At the r2SCAN+rVV10 level, a 2D form of SbBiSeTe2 (two layers, turned 180°, Te over Te) (remark: doubtful) shows an electron affinity χ of 4.39 eV.
At the PBE+D3(BJ) level, a 2D form of WS2 (two layers, turned 180°, S over S) shows an electron affinity χ of 3.84 eV.